Computed values

ordered In0.25Al0.75N in I-42m by the study of doping limits (r²SCAN, against HSE06's band edges) -> p-type doping limit above the valence-band top 0.32 eV, n-type doping limit below the conduction-band bottom -0.73 eV, higher doping limit 0.32 eV
Fe3Co5NiGaSi2 in Pmn21 by DFT (r2SCAN) -> volume 11.2 Å³ per atom